Calculated properties

According to EAM (force field), bcc Ni has an energy relative to the fcc structure of 67.29 meV/atom.

According to PET-OMAD-S (machine-learned potential), bcc Au has an energy relative to the fcc structure of 20.02 meV/atom.

According to MACE-MPA-0 (machine-learned potential), hcp Mn (P6_3/mmc) has an energy relative to the fcc structure of -26.76 meV/atom.

At the PET-OMAD-S (machine-learned potential) level, bcc Ag shows an energy relative to the fcc structure of 34.24 meV/atom.

At the MACE-MPA-0 (machine-learned potential) level, Ir (P6_3/mmc) shows an energy relative to the fcc structure of 38.25 meV/atom.

At the PW91 level, dhcp Al (remark: doubtful: it includes the strain energy of another functional's geometry) shows an energy relative to the fcc structure of 13.64 meV/atom.

At the PBE+SOC level, body-centered cubic Pt (remark: doubtful: it includes the strain energy of another functional's geometry) shows an energy relative to the fcc structure of 108.2 meV/atom.

According to PET-MAD-S 1.6 (machine-learned potential), Li (Im-3m) (started as bcc) has an energy relative to the fcc structure of 10.49 meV/atom.